Calculations on a C_i center in β-Si3N4 in P63/m (charge +1, spin 1/2, about C1 symmetry, nucleus: C with 2 N at 1.36 to 1.50 Å and 1 Si at 1.82 Å, part of the defect and with the most spin) with HSE06 hybrid DFT yield a principal ¹³C hyperfine value (smallest in size) of 27.6 MHz, a principal ¹³C hyperfine value (middle in size) of 28.9 MHz, a principal ¹³C hyperfine value (largest in size) of 242 MHz and a core-polarization part of the isotropic ¹³C hyperfine coupling of -83.0 MHz.
Calculations on the gas-phase dissociation CH2=C=O⁺ → CHCO⁺ + H (parent molecule: ketene) with ωB97M-V//ωB97X-D3(BJ) (remark: not checked against measurements) yield a dissociation energy at 0 K of 4.78 eV.